First-principles data

We ran r²SCAN+U on CoCsF<sub>6</sub> (C2/m, #12) and found that its density is 3.68 g/cm³ and its energy above competing phases is -28 meV/atom.
When rhenium(IV) chloride (ReCl<sub>4</sub>) (P2/m, #10) is calculated with r²SCAN+rVV10, the density is 4.69 g/cm³ and the cohesive energy is 3.49 eV/atom.
When ErFe2Si2 (I4/mmm) (no spin) is calculated with DFT-PBE, the density is 7.56 g/cm³ and the states at Fermi level is 0.91 per eV per atom.
When NaLiSrFeN2 (P-4n2) is calculated with DFT-r2SCAN, the density is 3.31 g/cm³, the cohesive energy is 3.45 eV/atom and the states at Fermi level is 0.507 per eV per atom.
When Ir2Co2TmB4 (P42) is calculated with DFT-PBE, the density is 11.65 g/cm³, the energy above competing phases is 18 meV/atom and the states at Fermi level is 0.32 per eV per atom.
We ran DFT-r2SCAN on Ni<sub>3</sub>Ca<sub>2</sub>S<sub>2</sub> (R-3m, #166) and found that its density is 4.00 g/cm³, its cohesive energy is 4.35 eV/atom and its states at Fermi level is 0.102 per eV per atom.
We ran DFT-r2SCAN on Pd<sub>7</sub>Er<sub>3</sub>P<sub>4</sub> (C2/m, #12) and found that its density is 9.96 g/cm³, its energy above competing phases is 7 meV/atom and its states at Fermi level is 0.55 per eV per atom.
When NiWF6 (R-3) is calculated with r²SCAN+U, the density is 5.78 g/cm³ and the energy above competing phases is -48 meV/atom.
When graftonite Fe3(PO4)2 (P21/c) is calculated with r²SCAN+U, the density is 3.92 g/cm³ and the energy above competing phases is 15 meV/atom. In the lab, Fe3(PO4)2 (sarcopside, P21/c) shows a density of 3.94 g/cm³ (calculated from X-ray cell).
We ran DFT-r2SCAN on half-Heusler BiNiMg (F-43m, #216) and found that its density is 8.14 g/cm³, its energy above competing phases is -30 meV/atom, its cohesive energy is 3.09 eV/atom and its states at Fermi level is 0.48 per eV per atom.
When orthorhombic thallium(I) pertechnetate (Pnma, #62) is calculated with DFT-r2SCAN, the density is 5.82 g/cm³, the energy above competing phases is 6 meV/atom and the cohesive energy is 4.75 eV/atom.
We ran r²SCAN+rVV10 on LiSnCl3 (P63) and found that its density is 3.16 g/cm³, its energy above competing phases is 38 meV/atom and its cohesive energy is 3.35 eV/atom.
When lead diiodide (PbI<sub>2</sub>) (Pa-3, #205) is calculated with r²SCAN+rVV10, the density is 6.20 g/cm³, the energy above competing phases is 44 meV/atom and the cohesive energy is 2.69 eV/atom. In experiments on PbI2 (CdI2 type, P-3m1), the density is 6.211 g/cm³ (X-ray density). In experiments on PbI2 (P-3m1), the cohesive energy is 139.7 kcal/mol, or 2.019 eV per atom.
We ran DFT-r2SCAN on Mn<sub>3</sub>MgSr<sub>2</sub>Sb<sub>4</sub> (C2, #5) and found that its density is 4.90 g/cm³, its energy above competing phases is 5 meV/atom and its cohesive energy is 3.26 eV/atom.
When Lu<sub>3</sub>O<sub>4</sub>I (P4/mmm, #123) is calculated with DFT-PBE, the density is 8.48 g/cm³, the energy above competing phases is 160 meV/atom and the cohesive energy is 6.31 eV/atom.
When Ni<sub>2</sub>O<sub>3</sub>H (Cmc2<sub>1</sub>, #36) is calculated with r²SCAN+U, the density is 5.29 g/cm³ and the energy above competing phases is 31 meV/atom.
When KZnVO4 (Cc) is calculated with DFT-r2SCAN, the density is 3.23 g/cm³ and the cohesive energy is 4.93 eV/atom.
When CsOsP<sub>2</sub>O<sub>8</sub> (P-3, #147) is calculated with DFT-r2SCAN, the density is 4.52 g/cm³, the energy above competing phases is -6 meV/atom and the cohesive energy is 5.21 eV/atom.
We ran DFT-r2SCAN on NbGa3 (I4/mmm) and found that its density is 8.00 g/cm³, its energy above competing phases is -21 meV/atom, its cohesive energy is 4.08 eV/atom and its states at Fermi level is 0.15 per eV per atom.
When ReCr<sub>3</sub>B<sub>2</sub> (Pma2, #28) is calculated with DFT-r2SCAN, the density is 10.03 g/cm³, the energy above competing phases is 35 meV/atom, the cohesive energy is 5.31 eV/atom and the states at Fermi level is 0.62 per eV per atom.
When Cu<sub>2</sub>Ti<sub>2</sub>ScP<sub>4</sub> (P-3m1, #164) (nonmagnetic calculation) is calculated with DFT-r2SCAN, the density is 4.60 g/cm³, the cohesive energy is 4.82 eV/atom and the states at Fermi level is 0.37 per eV per atom.
When NiScSi<sub>2</sub> (Cmcm, #63) is calculated with DFT-r2SCAN, the density is 4.51 g/cm³, the energy above competing phases is -11 meV/atom, the cohesive energy is 5.28 eV/atom and the states at Fermi level is 0.36 per eV per atom.
When Zn<sub>2</sub>BaSb<sub>2</sub> (P-3m1, #164) is calculated with DFT-r2SCAN, the density is 5.84 g/cm³, the energy above competing phases is 42 meV/atom and the cohesive energy is 2.64 eV/atom.
When Au<sub>2</sub>Gd (Fddd, #70) is calculated with DFT-r2SCAN, the density is 14.18 g/cm³, the energy above competing phases is 30 meV/atom, the cohesive energy is 4.44 eV/atom and the states at Fermi level is 0.38 per eV per atom.